formula & case & functional & remark & result \\
\hline
InGaZnO$_{4}$ & oxygen recoil atom, layered, Ga/Zn-ordered structure, axes b < a < c, bonded to 1 Ga and 3 In, 182-atom cell at 0 K, kicked along [-1 0.76 0.51], 20° from pointing at a bonded neighbour, on a line that passes 0.8 Å from the In atom 2.1 Å ahead, one trajectory after a recoil of 29.7 eV & r²SCAN molecular dynamics & may be off, as a trajectory didn't conserve energy well & E$_{kin}$ of the PKA at 312.67 fs 0.17 eV; E$_{kin}$ of the PKA at 470.16 fs 0.10 eV; E$_{kin}$ of the PKA at 702.66 fs 0.02 eV \\
Si$_{2}$N$_{2}$O & nitrogen recoil atom, sinoite structure, axes c < b < a, PKA bonded to 3 Si, 200-atom supercell, 0 K, recoil about 3° off the line of one of its bonds, towards that neighbour, 3° from the nearest bond direction, 167° from the c axis, impact parameter 0.1 Å to the Si atom 1.7 Å ahead, single trajectory at 74 eV PKA energy & r²SCAN molecular dynamics & - & E$_{kin}$ of the PKA at 26.08 fs 5.55 eV; E$_{kin}$ of the PKA at 38.86 fs 2.39 eV; E$_{kin}$ of the PKA at 58.28 fs 0.73 eV; E$_{kin}$ of the PKA at 88.49 fs 0.13 eV; E$_{kin}$ of the PKA at 130.7 fs 0.27 eV; E$_{kin}$ of the PKA at 195.63 fs 0.02 eV \\